the aqueous oxidation of the Si-Ge bond of Si(OSiH3)(GeH3)2-GeH3 (a cluster model of SiGe under its native oxide) by HO2⁻, 3 further explicit waters, etchant at 1 mol/L, multistep oxidation
functional: LC-ωPBE-D3(BJ)/SMD//B3LYP-D4
remark: this method missed its lab check
Gibbs energy of the reactant complex relative to the separated reactants (25 °C): 23.7 kJ/mol
Gibbs energy of the intermediate relative to the separated reactants (adduct, 25 °C): 6.1 kJ/mol
Gibbs energy of the second transition state relative to the separated reactants (Ge-O forms, Si-Ge breaks, O-O breaks and H transfer, 25 °C): 42.1 kJ/mol
Gibbs energy of the product complex relative to the separated reactants (25 °C): -441.0 kJ/mol

the aqueous cleavage of the B-F bond of [B(OH)F2-F]⁻ by OH⁻, 3 further explicit waters, etchant at 1 mol/L, dissociative path
functional: PBE0-D3(BJ)/SMD//B3LYP-D4
remark: this method missed its lab check; continuum solvation is poor at so high a charge
Gibbs energy of the reactant complex relative to the separated reactants (25 °C): 32.6 kJ/mol
Gibbs energy of the first transition state relative to the separated reactants (B-F breaks, 25 °C): 84.3 kJ/mol
Gibbs energy of the intermediate relative to the separated reactants (with the bond broken and nothing in its place, 25 °C): 64.5 kJ/mol
Gibbs energy of the second transition state relative to the separated reactants (B-O forms, 25 °C): 86.1 kJ/mol
Gibbs energy of the product complex relative to the separated reactants (25 °C): -2.7 kJ/mol

Si–Ge bond-breaking reaction in the etching of SiGe by aqueous HF2⁻ with NH4⁺, modeled by the Si(GeH3)(OH)2-GeH3 cluster, explicit solvation by 3 extra waters, 1 molar etchant in preassociated form, associative channel
functional: ωB97M-V/SMD//B3LYP-D4
remark: this method missed its lab check
Gibbs energy of the reactant complex relative to the separated reactants (25 °C): 16.3 kJ/mol
Gibbs energy of the first transition state relative to the separated reactants (Si-F forms, 25 °C): 42.3 kJ/mol
Gibbs energy of the first intermediate relative to the separated reactants (adduct, 25 °C): 35.7 kJ/mol
Gibbs energy of the second transition state relative to the separated reactants (Si-Ge breaks, 25 °C): 41.8 kJ/mol
Gibbs energy of the second intermediate relative to the separated reactants (with the bond broken and a new group on the center, 25 °C): 26.0 kJ/mol
Gibbs energy of the third transition state relative to the separated reactants (3 H transfers, 25 °C): 31.8 kJ/mol

the aqueous cleavage of the Zr-O bond of Zr(OH)3-OZr(OH)3 (a cluster model of ZrO2) by NH2OH (by its O), 3 further explicit waters, etchant at 1 mol/L, direct path with no adduct
functional: r2SCAN-D4/SMD//B3LYP-D4
remark: this method missed its lab check; includes the metal's uptake of water; the metal may hold too few waters; forms with a further bridge, which can be much lower, were left out
Gibbs energy of the reactant complex relative to the separated reactants (25 °C): -79.5 kJ/mol
Gibbs energy of the transition state relative to the separated reactants (Zr-O forms and Zr-O breaks, 25 °C): -32.3 kJ/mol
Gibbs energy of the product complex relative to the separated reactants (25 °C): -51.5 kJ/mol

the aqueous cleavage of the Hf-O bond of Hf(OH)3-OTi(OH)3 (a cluster model of doped or mixed HfO2) by HF2⁻, 3 further explicit waters, etchant at 1 mol/L, a path on which the metal first binds the new group
functional: LC-ωPBE-D3(BJ)/SMD//B3LYP-D4
remark: this method missed its lab check; includes the metal's uptake of water; the metal may hold too few waters; forms with a further bridge, which can be much lower, were left out
Gibbs energy of the reactant complex relative to the separated reactants (25 °C): -20.1 kJ/mol
Gibbs energy of the first intermediate relative to the separated reactants (with the bond whole and a new group other than water on the metal, 25 °C): -87.2 kJ/mol
Gibbs energy of the second transition state relative to the separated reactants (Hf-F forms, 25 °C): -46.9 kJ/mol
Gibbs energy of the second intermediate relative to the separated reactants (with the bond whole and a new group other than water on the metal, 25 °C): -118.0 kJ/mol
Gibbs energy of the third transition state relative to the separated reactants (3 H transfers, 25 °C): -60.5 kJ/mol
Gibbs energy of the third intermediate relative to the separated reactants (with the bond whole and a new group other than water on the metal, 25 °C): -101.4 kJ/mol

Ge-Ge bond cleavage by F⁻ in the germanium cluster model Ge(GeH3)2F-GeH3 in water, associative pathway, 3 additional explicit waters, etchant concentration 1 mol/L
functional: r2SCAN-D4/SMD//B3LYP-D4
remark: this method missed its lab check
Gibbs energy of the reactant complex relative to the separated reactants (25 °C): 31.5 kJ/mol
Gibbs energy of the first intermediate relative to the separated reactants (adduct, 25 °C): 14.2 kJ/mol
Gibbs energy of the second intermediate relative to the separated reactants (with the bond broken and a new group on the center, 25 °C): 115.1 kJ/mol
Gibbs energy of the third transition state relative to the separated reactants (H transfer, 25 °C): 116.8 kJ/mol
Gibbs energy of the product complex relative to the separated reactants (25 °C): 25.9 kJ/mol

the aqueous cleavage of the Ge-Si bond of GeH(SiH3)(OH)-SiH3 (a cluster model of SiGe) by OH⁻, 3 further explicit waters, etchant at 1 mol/L, associative path
functional: r2SCAN-D4/SMD//B3LYP-D4
remark: this method missed its lab check
Gibbs energy of the reactant complex relative to the separated reactants (25 °C): 3.5 kJ/mol
Gibbs energy of the first transition state relative to the separated reactants (Ge-O forms and H transfer, 25 °C): 30.2 kJ/mol
Gibbs energy of the first intermediate relative to the separated reactants (adduct, 25 °C): 30.2 kJ/mol
Gibbs energy of the second transition state relative to the separated reactants (Ge-Si breaks, 25 °C): 83.0 kJ/mol
Gibbs energy of the second intermediate relative to the separated reactants (with the bond broken and a new group on the center, 25 °C): 75.8 kJ/mol
Gibbs energy of the third transition state relative to the separated reactants (H transfer, 25 °C): 71.8 kJ/mol

the aqueous cleavage of the Si-F bond of Si(OH)3-F by water (helped by H3PO4), 3 further explicit waters, etchant at 1 mol/L, associative path
functional: ωB97M-V/SMD//B3LYP-D4
remark: this method missed its lab check
Gibbs energy of the reactant complex relative to the separated reactants (25 °C): 13.8 kJ/mol
Gibbs energy of the first transition state relative to the separated reactants (Si-O forms, 25 °C): 54.0 kJ/mol
Gibbs energy of the first intermediate relative to the separated reactants (adduct, 25 °C): 47.2 kJ/mol
Gibbs energy of the second intermediate relative to the separated reactants (adduct, 25 °C): 58.5 kJ/mol
Gibbs energy of the third transition state relative to the separated reactants (Si-F breaks and H transfer, 25 °C): 76.3 kJ/mol
Gibbs energy of the product complex relative to the separated reactants (25 °C): 48.7 kJ/mol

cleavage of the Ga–O bond of Ga(OH)2(H2O)–OSi(OH)3, a molecular model of gallium silicate, by HF together with H3O⁺ in water, pathway with the new ligand coordinating to the metal first, 3 additional explicit waters, preformed etchant complex at 1 mol/L
functional: PBE0-D3(BJ)/SMD//B3LYP-D4
remark: this method missed its lab check; includes the metal's uptake of water; the metal may hold too few waters; forms with a further bridge, which can be much lower, were left out
Gibbs energy of the reactant complex relative to the separated reactants (25 °C): -31.9 kJ/mol
Gibbs energy of the first transition state relative to the separated reactants (Ga-F forms and H transfer, 25 °C): -7.3 kJ/mol
Gibbs energy of the first intermediate relative to the separated reactants (with the bond whole and a new group other than water on the metal, 25 °C): -52.8 kJ/mol
Gibbs energy of the second transition state relative to the separated reactants (H transfer, 25 °C): -16.5 kJ/mol
Gibbs energy of the second intermediate relative to the separated reactants (with the bond whole and a new group other than water on the metal, 25 °C): -25.0 kJ/mol
Gibbs energy of the third transition state relative to the separated reactants (Ga-O breaks, 25 °C): -19.8 kJ/mol

cleavage by aqueous OH⁻ of the P–O bond in the PSG cluster model PO(OH)2-OSi(OH)3, explicit solvation by 3 extra waters, 1 molar etchant, direct channel, not via an adduct
functional: LC-ωPBE-D3(BJ)/SMD//B3LYP-D4
remark: this method missed its lab check
Gibbs energy of the reactant complex relative to the separated reactants (25 °C): -89.6 kJ/mol
Gibbs energy of the transition state relative to the separated reactants (P-O forms, P-O breaks and H transfer, 25 °C): 48.8 kJ/mol
Gibbs energy of the product complex relative to the separated reactants (25 °C): -85.8 kJ/mol

aqueous etch step in which the Si-O bond of the Al-silicate cluster Si(OH)3-OAl(OH)2(H2O) is acid-hydrolyzed with H3O⁺, associative pathway, 3 additional explicit waters, etchant concentration 1 mol/L
functional: LC-ωPBE-D3(BJ)/SMD//B3LYP-D4
remark: this method missed its lab check; includes the metal's uptake of water; the metal may hold too few waters; forms with a further bridge, which can be much lower, were left out
Gibbs energy of the reactant complex relative to the separated reactants (25 °C): -12.8 kJ/mol
Gibbs energy of the first intermediate relative to the separated reactants (adduct, 25 °C): 53.4 kJ/mol
Gibbs energy of the second transition state relative to the separated reactants (H transfer, 25 °C): 61.5 kJ/mol
Gibbs energy of the second intermediate relative to the separated reactants (adduct, 25 °C): 53.1 kJ/mol
Gibbs energy of the third transition state relative to the separated reactants (Si-O breaks, 25 °C): 58.3 kJ/mol
Gibbs energy of the product complex relative to the separated reactants (25 °C): 9.8 kJ/mol

the aqueous cleavage of the Si-N bond of Si(NH2)2F-NHSiH3 (a cluster model of silicon nitride) by acid hydrolysis with H3O⁺, no further explicit waters, etchant at 1 mol/L, associative path
functional: ωB97M-V/C-PCM//B3LYP-D4
remark: this method missed its lab check; with so few waters the separated reactants lie too high, so the etchant seems too reactive
Gibbs energy of the reactant complex relative to the separated reactants (25 °C): -91.3 kJ/mol
Gibbs energy of the first transition state relative to the separated reactants (Si-O forms and H transfer, 25 °C): -30.4 kJ/mol
Gibbs energy of the first intermediate relative to the separated reactants (adduct, 25 °C): -156.4 kJ/mol
Gibbs energy of the second transition state relative to the separated reactants (H transfer, 25 °C): -26.7 kJ/mol
Gibbs energy of the second intermediate relative to the separated reactants (adduct, 25 °C): -136.8 kJ/mol
Gibbs energy of the third transition state relative to the separated reactants (Si-N breaks, 25 °C): -106.6 kJ/mol

Ge-Ge bond-breaking attack of HF2⁻(aq) on the GeF3-GeH3 cluster model of germanium, associative pathway, 3 additional explicit waters, etchant concentration 1 mol/L
functional: ωB97M-V/C-PCM//B3LYP-D4
remark: this method missed its lab check
Gibbs energy of the reactant complex relative to the separated reactants (25 °C): 37.3 kJ/mol
Gibbs energy of the first intermediate relative to the separated reactants (adduct, 25 °C): -9.4 kJ/mol
Gibbs energy of the second transition state relative to the separated reactants (Ge-F forms and H transfer, 25 °C): 0.1 kJ/mol
Gibbs energy of the second intermediate relative to the separated reactants (adduct, 25 °C): 1.5 kJ/mol
Gibbs energy of the third transition state relative to the separated reactants (Ge-Ge breaks, 25 °C): 117.6 kJ/mol
Gibbs energy of the third intermediate relative to the separated reactants (with the bond broken and a new group on the center, 25 °C): 100.9 kJ/mol

reaction of the HF2⁻ anion with SiH2(OH)–SnH3 (model compound for SiGeSn) that cleaves the Si–Sn linkage in water, explicit solvation by 3 extra waters, 1 molar etchant, direct channel, not via an adduct
functional: DLPNO-CCSD(T)/CBS//B3LYP-D4 plus ωB97M-V/SMD solvation
remark: this method missed its lab check
Gibbs energy of the reactant complex relative to the separated reactants (25 °C): 24.1 kJ/mol
Gibbs energy of the first transition state relative to the separated reactants (Si-F forms, Si-Sn breaks and 2 H transfers, 25 °C): 68.8 kJ/mol
Gibbs energy of the first intermediate relative to the separated reactants (with the bond broken and a new group on the center, 25 °C): -6.5 kJ/mol
Gibbs energy of the second transition state relative to the separated reactants (Si-F forms and H transfer, 25 °C): 18.9 kJ/mol
Gibbs energy of the second intermediate relative to the separated reactants (with the bond broken and a new group on the center, 25 °C): -0.8 kJ/mol
Gibbs energy of the third intermediate relative to the separated reactants (with the bond broken and a new group on the center, 25 °C): -18.8 kJ/mol

aqueous cleavage of the Si-O bond of Si(OSi(OH)3)2F-OSi(OH)3 (a cluster model of SiO2) by water, extra explicit H2O: 3, medium: pure water, mechanism: associative
functional: ωB97M-V/C-PCM//B3LYP-D4
remark: this method missed its lab check
Gibbs energy of the reactant complex relative to the separated reactants (25 °C): -0.8 kJ/mol
Gibbs energy of the first intermediate relative to the separated reactants (adduct, 25 °C): 50.0 kJ/mol
Gibbs energy of the second transition state relative to the separated reactants (H transfer, 25 °C): 63.7 kJ/mol
Gibbs energy of the second intermediate relative to the separated reactants (adduct, 25 °C): 60.5 kJ/mol
Gibbs energy of the third transition state relative to the separated reactants (H transfer, 25 °C): 57.0 kJ/mol
Gibbs energy of the third intermediate relative to the separated reactants (adduct, 25 °C): 49.9 kJ/mol

oxidation of the Si–Sn bond in the SiGeSn cluster model SiH2(OH)-SnH3 by HO2⁻ in water, 3 extra explicit H2O, [etchant] = 1 M, multistep oxidation pathway
functional: r2SCAN-D4/SMD//B3LYP-D4
remark: this method missed its lab check
Gibbs energy of the reactant complex relative to the separated reactants (25 °C): -19.0 kJ/mol
Gibbs energy of the first transition state relative to the separated reactants (Si-O forms, 25 °C): 16.9 kJ/mol
Gibbs energy of the first intermediate relative to the separated reactants (adduct, 25 °C): -10.0 kJ/mol
Gibbs energy of the second transition state relative to the separated reactants (Si-Sn breaks, 25 °C): -7.0 kJ/mol
Gibbs energy of the second intermediate relative to the separated reactants (with the bond broken and a new group on the center, 25 °C): -52.6 kJ/mol
Gibbs energy of the third transition state relative to the separated reactants (Sn-O forms and O-O breaks, 25 °C): -42.6 kJ/mol